Crystal & Method & Remark & Thermochemical threshold at 0 K [eV] \\
\hline
electron-induced dipolar dissociation of gaseous CHFClI into I⁻ and CHFCl⁺ & B2GP-PLYP-D3(BJ)//ωB97X-D3(BJ) & not checked against measurements & 7.50 \\